Calculated properties

Calculations on Co2Pt3Ni2 in R3m with GGA-PBEsol yield a volume of 12.8 Å³ per atom. Calculations on orthorhombic Ti4ZnCd in Pmmn, no. 59 with HISS yield a density of states within about 0.4 eV of the Fermi level of 0.399 states/eV per atom. Calculations on monoclinic NbMo2Mn6Si3 in C2/m, no. 12 with GGA-PBEsol yield a volume of 11.9 Å³ per atom. Calculations on K2BaPtO4 in I-4m2 (+2% biaxial strain in the (001) plane) with SCAN yield a reflectance at 589 nm of 20.23 %, a refractive index at 589 nm of 1.272, an extinction coefficient at 589 nm of 1.103, a refractive index at 193 nm of 2.229 and an extinction coefficient at 193 nm of 1.006. With GGA-PBEsol, we obtain for trigonal InGa2Al3As6 in P3m1, no. 156 a volume of 23.8 Å³ per atom. Calculations on tetragonal CaSc2In4 in I4/mmm, no. 139 with PET-OMat-S (machine-learned potential) yield a bulk modulus of 52 GPa. With PBEsol+DMFT, we obtain for monoclinic Mn2TiS4 in Cm, no. 8 (+1.6% biaxial (001) strain at constant perpendicular cell length) a largest lasting moment of a d shell in the paramagnet of 4.391 μB and a largest instantaneous moment of a d shell of 4.449 μB. With GGA-PBEsol, we obtain for hexagonal VSn2 in P6422, no. 181 a net magnetic moment of 0.14 μB per atom. With GGA-PBEsol, we obtain for FeIr3Ga2 in P4/mmm (+2% biaxial strain in the (110) plane) a density of states within about 0.2 eV of the Fermi level of 0.517 states/eV per atom, a spin polarisation near the Fermi level of -48.68 %, a largest spin moment on one atom of 3.041 μB and a mean in-plane stress, positive in tension of 7.075 GPa. Calculations on antiperovskite La3InN in Pm-3m (+4.5% biaxial strain in the (001) plane, other dimensions held) with r²SCAN yield a mean distance to the nearest neighbour of 2.845 Å, a shortest distance from La to its first shell of neighbours of 2.569 Å and a longest distance from La to its first shell of neighbours of 2.685 Å. Calculations on monoclinic Sn2Te5 in C2/m, no. 12 with r²SCAN yield a hole mass (harmonic mean over directions) of 0.120 m_e. With LDA, we obtain for η2-AlCu in C2/m, no. 12 (+1.5% biaxial strain parallel to (001)) a density of states within about 0.2 eV of the Fermi level of 0.212 states/eV per atom. With vdW-DF-cx, we obtain for monoclinic C26H16Te2 in P2/c, no. 13 a mean electron effective mass of 7.52 electron masses. With GGA-PBEsol, we obtain for rhombohedral MgLuPd4In2 in R-3m, no. 166 a density of 10.28 g/cm³, a mean distance to the nearest neighbour of 2.759 Å, a lattice constant a of 4.616 Å, a lattice constant c of 22.44 Å and a mean distance from the Lu site to its 14 nearest neighbours of 3.026 Å. Calculations on tetragonal K3Na2AuO2Te in P-4m2, no. 115 (-1% biaxial strain parallel to (001)) with GGA-PBEsol yield a mean electron effective mass of 1.11 electron masses. With PET-OMat-S (machine-learned potential), we obtain for tetragonal NaBaCdBi in P4/nmm, no. 129 a formation energy of -0.38 eV per atom.